## MoC [P-6m2, No. 187], germanium diffusing by the vacancy mechanism, substitutional on the Mo site, paired with V_Mo
RPBE on r2SCAN geometries results
remark: not checked against measurements
solute–vacancy binding energy (positive = attractive): 0.64 eV

## reaction Hf(MeCp)(CH3)* → Hf(CH3)* + (MeCp)* on Si-terminated HfSi(210) (axes b < c < a)
harmonic transition-state theory on rev-vdW-DF2 results
remark: this method missed its lab check on barriers
log10 kf(200 °C) in s⁻¹: -10.2
log10 kf(300 °C) in s⁻¹: -6.2
log10 kf(400 °C) in s⁻¹: -3.3
log10(k_rev/s⁻¹) at 300 °C, per site at unit coverages: 6.2

## the reaction Al(CH3)3* → Al(CH3)2* + CH3* on Al/Ni-terminated NiAl(110) precovered with 3.0 Me-amd per nm², 1.64 nm² cell, Me-amd: N,N'-dimethylacetamidinate
harmonic transition-state theory on RPBE//rev-vdW-DF2 results
remark: the saddle has no imaginary mode on a rigid slab
log10(k_rev/s⁻¹) at 300 °C, per site at unit coverages: 2.4
decadic logarithm of the reactive sticking coefficient at 300 °C in the absence of blocking by the layer: -39.4

## gaseous Co(iPr-amd)2, name: bis(N,N'-diisopropylacetamidinato)cobalt
binary-encounter-Bethe (BEB) theory on G0W0 levels//ωB97X-D3(BJ) results
remark: not checked against measurements
maximum total ionisation cross section by electron impact: 59.6 Å²
electron energy E_max at peak ionization cross section: 76 eV

## formation of Hacac* and Mo(acac)* from Mo(acac)2* and H* on Mo(111), Hacac: acetylacetone (enol), acac: acetylacetonate
harmonic transition-state theory on optB88-vdW//rev-vdW-DF2 results
remark: the same calculation in rev-vdW-DF2 missed its lab check on barriers; a much lower path may exist; only an estimate, as no saddle converged
log10 of the forward rate constant in s⁻¹ at 200 °C, per site at unit coverages: -31.9
log10 of the forward rate constant in s⁻¹ at 300 °C, per site at unit coverages: -24.1
log10 of the forward rate constant in s⁻¹ at 400 °C, per site at unit coverages: -18.6
log10(k_rev/s⁻¹) at 300 °C, per site at unit coverages: -14.8

## a single Al adatom on Cu(110) under 1.5% of biaxial compression
GGA-PBEsol results
remark: the same calculation in r2SCAN+rVV10 missed its lab check on metal adatoms
Ead, free-atom reference (negative for exothermic adsorption): -4.166 eV

## bare (0001)-oriented cobalt surface, surface Co atom (bonded to 9 Co, and to 2 C and Ru of the adsorbate; 0.1 Å above the adsorbate-free surface's top heavy atom) beside intact adsorbed tricarbonyl(1,3-cyclohexadiene)ruthenium, areal coverage of 1.19 per square nanometer
r2SCAN ΔSCF on r2SCAN+rVV10 geometries results
remark: its lab check passed, but had no case like this; about the mean of a spin-split line
Co 2p3/2 core-level shift with respect to the substrate line: -0.10 eV
Co 2p3/2 CLS in the initial-state approximation, relative to the substrate peak: -0.20 eV
final-state component of the Co 2p3/2 CLS (referenced to the substrate line): 0.10 eV

## Ni2Al3 [P-3m1, No. 164], solute W atoms, element-rich limits at μi = μi(pure element) or where a vacancy formation energy reaches zero, other compounds neglected
PBEsol on r2SCAN geometries results
remark: the same calculation in r2SCAN missed its lab check; this route is in doubt
equilibrium activation energy Q for diffusion via Ni vacancies in the Ni-rich limit, measured from its lowest-energy site: 5.96 eV
equilibrium activation energy Q for diffusion via Ni vacancies in the Al-rich limit, measured from its lowest-energy site: 2.07 eV